Simulation summary

1. TaNiCu (11-20) (P-6m2), 6.2 Å film: r2SCAN WF 4.81 eV
2. CuZn2Al, (100) film, about 9 Å thick (on the ordered crystal's own axes), with Au for the outermost Al: HSE06 WF 4.71 eV
3. NiAu2Zn3 (101) (P4/mmm), 8.6 Å film: PBEsol WF 4.52 eV
4. RuNi8 (I4/mmm), (100) surface, 11.2 Å film: r2SCAN WF 4.45 eV